DFT results

1. YPd₃B₂ (space group #191): r2SCAN meta-GGA volume 13.8 Å³/atom
2. ReRhPt (space group #107): r2SCAN meta-GGA density 18.51 g/cm³, energy above competing phases 10 meV/atom, cohesive energy 6.33 eV/atom, states at Fermi level 0.66 per eV per atom
3. TlSbS2 (space group C2/c): DD-r²SCANH with spin-orbit coupling theoretical band gap 1.35 eV; vs measured: TlSbS2 (P-1): band gap 1.54 eV (300 K, indirect, electroabsorption)
4. MoTe₂ (molybdenum ditelluride) (space group #194): a calculation of effective masses (r²SCAN on HSE06+D3's structure, without spin-orbit coupling) hole mass in the lightest direction 1.01 mₑ, hole mass in the heaviest direction 2.35 mₑ, holes' distance to the next band at their edge 0.18 eV, electrons' least distance to the next band, among the states near their edge 0.66 eV, holes' least distance to the next band, among the states near their edge 0.00 eV
5. Li24(PO3)(PO4)7 (space group Cm), gap: G0W0: G₀W₀@r²SCAN (remark: may be a smaller cell's indirect gap) theoretical least direct gap by G0W0, before the exciton 8.11 eV
6. La2CdSe2Br4 (space group C2/m), temperature: 300: Boltzmann equation in PET-MAD, on a structure that the potential relaxed and DFT didn't share of the lattice thermal conductivity that is tunnelling between modes at 300 K by the Boltzmann equation in a learned potential 14 %, share of the heat-carrying phonons' scattering that is by four-phonon collisions at 300 K by the Boltzmann equation in a learned potential 7 %, free path beyond which half of the heat is carried at 300 K by the Boltzmann equation in a learned potential 10.1 nm
7. Li3Sr2Al (space group P63/mmc), wavelength: 300, thickness: 10: DFT (PBE) chroma C* 2, share of sunlight that a flat surface absorbs 34 %, share of daylight that a film 10 nm thick passes 41 %, width of the hyperbolic range of photon energy 0.00 eV
8. KNaB10C2 (space group P4/nmm): r2SCAN meta-GGA net moment 0.00 μB/atom